{"compound": "ZrSi4C5", "space_group": "I-4, tetragonal", "method": "DFT-HSE06", "K_0 [GPa]": 208}